At the HSE06-D3(BJ)//r2SCAN+rVV10 level, the reaction O-H* + RuCp2 → O-Ru(C5H5)* + CpH (RuCp2 = bis(cyclopentadienyl)ruthenium) on SiOCH, modeled as methylated amorphous SiO₂ with 2.8 Si-CH₃ and 1.4 OH per nm² (1.45 nm² surface unit cell) (remark: not checked against measurements; one patch of a glass that a learned potential made; the slab may have a lower form) shows a reaction energy to the adsorbed products, relative to the separated reactants of 0.63 eV, a ΔE, separated reactants → separated products of 2.07 eV and a desorption energy of the gaseous by-product of 1.45 eV.
At the r2SCAN+rVV10 level, the reaction GeH4 → GeH3* + H* (dissociative adsorption) on pristine W(110) surface (surface cell area 1.13 nm²) (remark: not checked against measurements; other bonds change too) shows a ΔE_rxn from the separated reactants to the product of -4.78 eV.
At the r2SCAN+rVV10//rev-vdW-DF2 level, the reaction TiI4* + AlI3* → AlI4* + TiI3* on Al-terminated Al3Ti(110) (remark: this method puts whole depositions too far uphill; may include the slab's own magnetism; a pose with a barely broken bond is lower) shows a reaction energy relative to isolated adsorbed species, without coadsorbate interactions of 1.05 eV.
According to HSE06-D3(BJ)//r2SCAN+rVV10, the reaction CH3* + H* → CH4(g) (recombinative desorption) at the two atoms of the upper terrace's last dimer (Si-CH3 and Ge-H) on otherwise adsorbate-free Si(001)-(2×1) slab containing rebonded SB steps (surface cell area 4.73 nm²) (remark: not checked against measurements; a structure isn't fully relaxed; its electronic state is in doubt; the steps were kept buckled, though a level form with spins is lower in some methods) has an E_rxn, adsorbed final state, no desorption of 1.36 eV.
At the rev-vdW-DF2 level, H transfer to the surface (Si₃H₈* → SiH₃SiHSiH₃* + H*) on the Si-terminated (112) slab of tetragonal MoSi₂ with a preadsorbed O layer of 12.1 atoms nm⁻² (1.24 nm² surface supercell) (remark: not checked against measurements; the surface itself rearranges; the layer has a lower arrangement that the search missed; may include a further rebuilding of the surface) shows a reaction energy relative to isolated adsorbed species, without coadsorbate interactions of -0.36 eV.
At the RPBE//rev-vdW-DF2 level, the step in which adsorbed Al(C₂H₅)₃ and adsorbed NiCl₂ react to give adsorbed Al(C₂H₅)₃Cl and adsorbed NiCl on Al/Ni-terminated NiAl(110) (remark: this method puts whole depositions too far uphill) shows a reaction energy relative to isolated adsorbed species, without coadsorbate interactions of 0.12 eV.
According to r2SCAN+rVV10//rev-vdW-DF2, the surface reaction SiH₄(ads) + F(ads) → SiH₃(ads) + HF(ads) on Mo(110) bearing 10.7 preadsorbed F per nm² (1.12 nm² surface supercell) (remark: not checked against measurements; the layer rearranges into a higher form than its reference, and a lower one may exist; an adsorbed state may be short-lived; it may split as it lands; the layer has a lower arrangement that the search missed) has a reaction energy relative to isolated adsorbed species, without coadsorbate interactions of 0.28 eV.
According to rev-vdW-DF2, the reaction W((CH3)3CN)* → W* + (CH3)3CN* on Si-terminated tetragonal WSi2(112) (remark: this method puts whole depositions too far uphill) has a reaction energy relative to isolated adsorbed species, without coadsorbate interactions of 0.88 eV.
According to RPBE//r2SCAN+rVV10, the reaction Si2H5* → SiH(SiH3)* + H* (decomposition of an adsorbed fragment; the group's H moves to a surface Si atom that is two bonds from its site, and its Si atom bonds to a surface Si atom that is two bonds from its site) at the two atoms of one dimer (Si-Si2H5 and Si-H) on Si(001)-(2×1), bare except at the reaction site (surface cell area 2.36 nm²) (remark: not checked against measurements; a bare dimer is flat rather than buckled in some state) has a ΔE_rxn, product at the best site found of -0.67 eV.
At the r2SCAN+rVV10 level, the reaction Si-N + NH3 → Si-NH2 + H-N of one molecule with one Si-N bond in amorphous Si₂N₂O network (one bond picked for low TS energy, r = 1.76 Å, attacked Si coordination: 2 O + 2 N, leaving N coordination: 3 Si (116°, 130° to the bond)) (remark: this method missed its lab check on reaction energies; a learned potential made the glass) shows an overall reaction energy from the free gas molecule and guest-free glass to the product (negative if downhill) of -0.76 eV.
At the rev-vdW-DF2 on r2SCAN+rVV10 geometries level, the reaction Si-H + H2 → Si-H + H2 of one molecule with one Si-H bond in hydrogenated amorphous silicon carbonitride (SiCN:H) with 39% H (modelled as Si36N22C28H54) (at one 1.5 Å bond picked as typical, with the attacked Si bonded to 1 H, 1 N and 2 C, and the leaving H to 1 Si) (remark: the same calculation in r2SCAN+rVV10 missed its lab check on reaction energies; the glass is a bond-switching model; an exchange, so it measures only a rearrangement of the glass) shows an energy of reaction (referenced to the free gas and pristine glass, with the byproduct desorbed to the gas phase, negative when favorable) of 0.00 eV.
According to r2SCAN+rVV10, the reaction MoCl3* → MoCl2* + Cl* (further dissociation; following MoCl5 → MoCl4* + Cl* and then MoCl4* → MoCl3* + Cl*; the grafted Mo is bonded to five Co of the surface) on pristine Co(0001) surface (surface cell area 0.84 nm²) (remark: not checked against measurements; the initial surface has a lower form; the reference surface isn't in its lowest form) has a reaction energy, E(products) − E(reactants) of -0.03 eV and a ΔE_rxn, product at the best site found of -0.55 eV.
At the optB88-vdW//rev-vdW-DF2 level, CNH₂* dissociation into NH₂* and C* on the N/Ti-terminated TiN(100) surface (remark: not checked against measurements) shows a reaction energy relative to isolated adsorbed species, without coadsorbate interactions of -0.01 eV.
According to r2SCAN+rVV10, the reaction C4H9S* → C4H8 + SH* at a full inhibitor layer of butanethiol (bound by BuSH → C4H9S* + ½ H2; 5.7 per nm²) on bare Ru(0001) (1.57 nm² cell) (remark: this method missed its lab check on layers' densities and losses; the product isn't quite the equation's) has an E_rxn, adsorbed final state of 0.79 eV and a ΔE_rxn (separated products) of 1.17 eV.
According to RPBE//r2SCAN+rVV10, the etch step *NbCl + *Cl → NbCl2(g) (the Nb is an adatom, and takes Cl from the terrace) on Nb(110) whose terrace holds 0.8 Cl atoms per nm² (surface unit cell of 1.23 nm²) (remark: not checked against measurements; its electronic state is in doubt; the open-shell product is less sure) has an E_rxn to the isolated products of 3.95 eV.
According to optB88-vdW//rev-vdW-DF2, the reaction ScBr3* + H* → ScBr2* + HBr* on Al/Sc-terminated Al3Sc(111) (remark: this method puts whole depositions too far uphill) has a reaction energy relative to isolated adsorbed species, without coadsorbate interactions of 2.63 eV.